Computed values

NbGaBr6 (R-3)
functional: PET-MAD-S 1.6 (machine-learned potential)
formation energy: -1.02 eV per atom

Na2CdGeSe4 (I-42m, No. 121)
functional: vdW-DF3-opt1
formation energy: -0.70 eV per atom

MgPb2SnSe4 (C2/m, No. 12)
functional: HSE06
formation energy: -0.72 eV per atom

YSbV2O8 (I-4m2)
functional: r2SCAN
formation energy: -2.64 eV per atom

GaIn2BP4 (Amm2, No. 38)
functional: r2SCAN
formation energy: -0.18 eV per atom

ordered Li0.5Na0.5Al0.5Ga0.5S2 (I-4, No. 82)
functional: TM
formation energy: -1.16 eV per atom

CuYS2 (Pnma, No. 62)
functional: r2SCAN
formation energy: -1.57 eV per atom

Ca3Bi2 (P-3m1, No. 164)
functional: PBEsol
formation energy: -0.87 eV per atom
expt.: formation enthalpy -448 kJ/mol (La2O3 type (D5_2), 298 K)

Ca2PdPtH8 (C2/m, No. 12)
functional: SCAN+rVV10
formation energy: -0.53 eV per atom

BeZnS2 (I-42d, No. 122)
functional: r2SCAN
formation energy: -1.09 eV per atom

Pt2CuAl4 (P4/mmm, No. 123)
functional: WC
remark: doubtful: it includes the strain energy of another functional's geometry
formation energy: -0.75 eV per atom

Cd2AsBr (I-42d, No. 122)
functional: PBEsol+D3
formation energy: -0.36 eV per atom

Cd4SSeTe2 (R3m)
functional: r2SCAN
formation energy: -0.64 eV per atom

Sr2TlInBr2Cl4 (P1)
functional: LDA
remark: doubtful: it includes the strain energy of another functional's geometry
formation energy: -1.88 eV per atom

ZrZnAg (I4mm, No. 107)
functional: r²SCAN+SOC
formation energy: -0.13 eV per atom

Ti2PtIn (P4/mmm, No. 123)
functional: AM05
formation energy: -0.51 eV per atom

Sr4Bi2O (I4mm, No. 107)
functional: PBEsol
formation energy: -1.53 eV per atom

HfPdCuSi2 (I-4m2, No. 119)
functional: PBEsol
formation energy: -0.65 eV per atom

TaMn4Ru (F-43m, No. 216)
functional: MACE-MPA-0 (machine-learned potential)
formation energy: -0.17 eV per atom

ordered MgGe2S1.5Se1.5 (Cm, No. 8)
functional: r2SCAN
formation energy: -0.58 eV per atom

V3S5Se (Cm, No. 8)
functional: SCAN+rVV10
remark: doubtful: it includes the strain energy of another functional's geometry
formation energy: -1.01 eV per atom

In3Ga2P4Sb (R3m)
functional: PET-OMat-S (machine-learned potential)
formation energy: -0.20 eV per atom

Ti2Nb2VN5 (P3m1, No. 156)
functional: PBEsol
formation energy: -1.41 eV per atom

Sr2PdAl (R3m)
functional: vdW-DF2
formation energy: -0.59 eV per atom

Sc2ZrS4 (Cmmm, No. 65)
functional: HSE06
formation energy: -2.02 eV per atom

HfRh4Zn2Si (P4/mmm, No. 123)
functional: TM
formation energy: -0.83 eV per atom

Sc3Ga2Al2N7 (R-3m, No. 166)
functional: optB88-vdW
remark: doubtful: it includes the strain energy of another functional's geometry
formation energy: -1.34 eV per atom

Ga3AlPBi3 (Pmm2, No. 25)
functional: PET-MAD-S 1.6 (machine-learned potential)
formation energy: -0.10 eV per atom

NbCu3 (Pm-3m)
functional: rVV10
formation energy: 0.32 eV per atom

ordered Sn0.25Ge0.75Te (P3m1, No. 156)
functional: PET-OMat-S (machine-learned potential)
remark: doubtful: it includes the strain energy of another functional's geometry
formation energy: -0.09 eV per atom

Sr2CdPbS4 (P2/m, No. 10)
functional: PBEsol
formation energy: -1.33 eV per atom

Sc2NbGaC (P4/mmm, No. 123)
functional: r2SCAN
formation energy: -0.62 eV per atom